Computed values

Crystal; Space group; System; expt.; Functional; Remark; Result
hexagonal Dy2TlN; P6_3/mmc; -; -; r²SCAN; -; "density 10.71 g/cm3; energy above the convex hull of competing phases 51 meV atom⁻¹; electronic DOS g(EF) 0.50 per eV per atom"
rhombohedral Zn2FeCr3O8; R-3m; -; -; r2SCAN+U; -; "maximum on-site magnetic moment 3.99 μ_B; volume magnetization μ0M 0.00 T; ferromagnetic stabilization energy relative to the lowest competing magnetic order -34 meV per magnetic atom"
Li5TaO5; C2/m; Mo on Ta's site; -; r2SCAN, against HSE06's band edges; -; "donor level below the CBM 2.32 eV; energy of the defect's acceptor level (E_VBM = 0) 3.88 eV; min(ET − EV, EC − ET) for the deepest defect level 2.32 eV"
rhombohedral Nb3O; R-3c; -; -; r²SCAN; −2.25 eV on another face; r2SCAN-calculated fluorine adsorption energy ΔE_F -2.834 eV
(100) stibnite Sb2S3 surface; -; -; -; r2SCAN+rVV10; -; "electron affinity χ from a semilocal functional 4.13 eV; depth of the valence band maximum below the vacuum level in semilocal DFT 5.60 eV"
trigonal LaAl2Ge2; P-3m1; -; -; r2SCAN+rVV10; metallic, and in good metals electrons carry most of the heat; "Wiedemann–Franz estimate of the electron thermal conductivity in r2SCAN at 300 K 30.00 W/mK; Debye-averaged speed of sound 3.07 km/s; longitudinal sound velocity along the fastest direction 5.66 km/s; minimum sound velocity over all directions 2.30 km/s; longitudinal acoustic impedance of the polycrystalline aggregate 25.4 MRayl; minimum lattice thermal conductivity at 300 K (Cahill model) 0.69 W/mK"
Cd2Sb2O7; Fd-3m; (110) surface; -; r²SCAN; -; E_vac − E_VBM 6.15 eV
monoclinic SnI4; P2_1/c; -; -; r²SCAN; -; high-frequency dielectric constant ε∞ (r2SCAN) 4.26
orthorhombic Na2Y(CO3)F3; Pbca; -; -; r2SCAN+rVV10; -; formation energy -2.99 eV per atom
orthorhombic SrNiIn4; Cmcm; -; -; r²SCAN; -; "shear elastic modulus 32 GPa; elastic modulus 81 GPa"
tetragonal La2ScSi2; P4/mbm; -; -; r²SCAN; -; "density 4.92 g/cm3; energy above the convex hull of competing phases 15 meV atom⁻¹; cohesive energy 4.99 eV per atom; electronic DOS g(EF) 0.59 per eV per atom"
orthorhombic ZnGeN2; Pna2_1; -; band gap 3.3 eV (orthorhombic, direct); r²SCAN; -; calculated electronic band gap 2.24 eV
Zn2TiO4; P4322; interstitial Zn; -; the study of a defect (r2SCAN, against HSE06's band edges, with one trapped carrier's self-interaction removed); -; "defect formation energy (DFE) with EF at the center of the band gap, under defect-favoring growth conditions 0.34 eV; interstitial formation energy at mid-gap (elemental reference) 0.34 eV"
trigonal Ti5Co6Cu; P-3m1; -; -; r²SCAN; -; mean atomic volume 12.8 A^3/atom
Gd2Mo3O12; C2/c; ion: H, by: interstitial, directions: 3; -; a learned potential (on structures that it relaxed and DFT didn't); -; ML-potential 3D percolation barrier for interstitial H migration 1.158 eV
NaSmF4; P1; -; -; G0W0@r2SCAN; 4f levels left out; "minimum over k of Ec(k) − Ev(k) in r2SCAN-based G0W0 11.83 eV; difference between the direct and fundamental band gaps (G0W0 from r2SCAN) 0.04 eV"